First-principles data

Crystal & Symmetry & Case & Method & Remark & Result \\
\hline
Ta$_2$WMoS$_8$ & Cm & +0.8% (001) biaxial strain & rev-vdW-DF2 & - & electronic density of states near the Fermi level (within about 0.4 eV) 0.393 states/eV per atom \\
ZrHfGe$_2$ & Pmmn & - & DFT (PBE) & - & electronic density of states near the Fermi level (within about 0.4 eV) 0.437 states/eV per atom \\
Cd$_8$STe$_7$ & Pmmm & - & DFT (PBEsol) & doubtful & electronic density of states near the Fermi level (within about 0.4 eV) 0.329 states/eV per atom \\
TaW$_2$Mo$_2$C$_5$ & P3m1 & [0001]–[1-100] shear strain: +3% & DFT (PBEsol) & - & electronic density of states near the Fermi level (within about 0.4 eV) 0.291 states/eV per atom; energy relative to the unstrained structure 7.369 meV atom⁻¹; shear stress component 7.481 GPa \\
Co2Pt3Si10 & I4/mmm & +1.2% biaxial strain in the (001) plane & DFT (r2SCAN) & - & electronic density of states near the Fermi level (within about 0.4 eV) 0.163 states/eV per atom; energy relative to the unstrained structure 2.167 meV atom⁻¹; avg. in-plane stress (+ = tension) 2.057 GPa \\
GdSn$_3$ & P4/mmm & - & DFT (PBE) & - & electronic density of states near the Fermi level (within about 0.4 eV) 0.461 states/eV per atom; maximum local spin moment 7.302 μ_B \\
Al$_2$B$_4$N$_5$P & P3m1 & - & optB88-vdW & doubtful: the k-mesh, or the interpolation on it, may be too coarse & electronic density of states near the Fermi level (within about 0.4 eV) 0.165 states/eV per atom \\
Tl$_2$Ba$_2$CuO$_6$ & I4/mmm & +3% (100) biaxial strain & SCAN & - & electronic density of states near the Fermi level (within about 0.4 eV) 0.108 states/eV per atom \\
HfTaN$_2$ & Amm2 & +3% strain along the [001] axis, no transverse cell relaxation & DFT (PBEsol) & - & electronic density of states near the Fermi level (within about 0.4 eV) 0.323 states/eV per atom; energy relative to the unstrained structure 16.76 meV atom⁻¹; σ (uniaxial, tension positive) 15.98 GPa \\
Ni5AuZn6 & Pmmm & +1% uniaxial strain along [100] & DFT (PBEsol) & - & electronic density of states near the Fermi level (within about 0.4 eV) 0.347 states/eV per atom; energy relative to the unstrained structure 0.334 meV atom⁻¹; σ (uniaxial, tension positive) 1.025 GPa \\
Co3NiSi8 & Cmmm & +2% uniaxial strain along [010] & PW91 & - & electronic density of states near the Fermi level (within about 0.4 eV) 0.261 states/eV per atom \\
parkerite-type Pd$_3$Bi$_2$Se$_2$ & - & -1% (100) biaxial strain & DFT-LDA & - & electronic density of states near the Fermi level (within about 0.4 eV) 0.337 states/eV per atom; energy relative to the unstrained structure 0.956 meV atom⁻¹; avg. in-plane stress (+ = tension) -0.740 GPa \\